* a-InGaZnO4 with OH coverage of 6.9 nm⁻², Cl atom (in Cl2Zr; bonded to Zr) of the adsorbed product of the step O-H* + O-ZrCl3* → (O)2ZrCl2* + HCl (earlier: ZrCl4 binds at O-H and loses Cl as HCl), adsorbate coverage of 0.86 per nm²: r2SCAN+rVV10 (remark: one small patch, and a learned potential made the glass; the surface is metastable, as it has a lower form; the product may have lower forms) chlorine–zirconium bond length 2.38 Å, height along the surface normal, measured from the adsorbate-free slab's topmost heavy atom 2.7 Å